{"formula": "pair of neutral As and Pd atoms in vacuum", "case": "energies in the center-of-mass system, collision at zero impact parameter, lowest state found", "xc": "scalar-relativistic r2SCAN", "remark": "not checked against measurements", "distance of closest approach (at 1 eV) [Å]": 1.773, "distance of closest approach (at 3 eV) [Å]": 1.695, "distance of closest approach (at 10 eV) [Å]": 1.542, "distance of closest approach (at 30 eV) [Å]": 1.347, "distance of closest approach (at 100 eV) [Å]": 1.107, "distance of closest approach (at 300 eV) [Å]": 0.879}
{"formula": "amorphous-phase InGaZnO4", "case": "O atom (bonded to 1 Ga and 2 Zn; to 2 In and 1 Zn without the defect; 1.78 Å from the defect) at interstitial H (charge -1; as a hydroxyl; nearest metals Zn at 2.2 Å, Ga at 2.4 Å, Ga at 2.6 Å, In at 2.7 Å and Ga at 3.1 Å)", "xc": "LAK on r2SCAN geometries", "remark": "such values missed their lab check; a learned potential made the glass; the structure isn't a minimum in HSE06; metals trap two of the electrons, and in HSE06 such forms are almost never as stable as charge +1; includes a lasting rearrangement of the glass; the sign means little, as η is near 1", "quadrupole coupling C_Q of ¹⁷O [MHz]": -2.84}